{"formula": "Pt2S2SeTe", "sg": "P21/m", "case": "at a pressure of 2 GPa", "xc": "HSE06+D3(BJ)", "calculated band gap [eV]": 0.00}